Calculated properties

C5H3NI2 (space group Fmm2, no. 42) | r2SCAN+rVV10 | electron band mass: 0.92 m₀
Sr2PO3N (space group Pnma) | DFT (r2SCAN) | electron band mass: 0.51 m₀
RbNi2S3 (space group R-3m, no. 166) | DFT (r2SCAN) | electron band mass: 0.55 m₀
Mn2FeWO6 (space group P1, no. 1) | r2SCAN+U | electron band mass: 3.20 m₀
LaCrO4(OH) (space group P21/c, no. 14) | DFT (r2SCAN) | electron band mass: 3.70 m₀
Ba4GaIr2O10 (space group Cmc21, no. 36) | DFT (r2SCAN) | electron band mass: 21.00 m₀
RbK2Np3S8 (space group Cm) | r2SCAN+rVV10 | electron band mass: 4.10 m₀
C6H9ClN2O6S (space group P21) | r2SCAN+rVV10 | electron band mass: 2.80 m₀
C6H24N4O8 (space group P-1, no. 2) | r2SCAN+rVV10 | electron band mass: 1.50 m₀
NaLi2PSe4 (space group I-42m, no. 121) | DFT (r2SCAN) | electron band mass: 0.57 m₀
PaTiO4 (space group P2/c, no. 13) | DFT (r2SCAN) | electron band mass: 2.90 m₀
Ba6La2Al4O15 (space group P2/c, no. 13) | DFT (r2SCAN) | electron band mass: 0.72 m₀
Rb2NiTiS4 (space group P-1, no. 2) | r2SCAN+rVV10 | electron band mass: 29.00 m₀
Ca2Ni3O8 (space group C2/m, no. 12) | r2SCAN+U | electron band mass: 2.10 m₀
LiLa5Si4ON10 (space group P1) | DFT (r2SCAN) | electron band mass: 1.50 m₀
BaRuO3 (space group P3m1) | DFT (r2SCAN) | electron band mass: 2.40 m₀
Cu2Co3O8 (space group P-1) | r2SCAN+U | electron band mass: 2.50 m₀
Mg2VWO6 (space group P1, no. 1) | r2SCAN+U | electron band mass: 3.00 m₀
Cd2Sn2AsP3 (space group C2, no. 5) | r2SCAN+rVV10 | electron band mass: 0.07 m₀
C10H9Cl2N3Zn (space group P-1, no. 2) | r2SCAN+rVV10 | electron band mass: 8.20 m₀
Na2Fe2OSe2 (space group I4/mmm, no. 139) | DFT (r2SCAN) | electron band mass: 4.60 m₀
KBiIn2Cl6 (space group R3, no. 146) | r2SCAN+rVV10 | electron band mass: 1.20 m₀
LiSiS2 (space group P2/m, no. 10) | DFT (r2SCAN) | electron band mass: 0.40 m₀
Ba5Mn3O12F (space group P63/m, no. 176) | r2SCAN+U | electron band mass: 15.00 m₀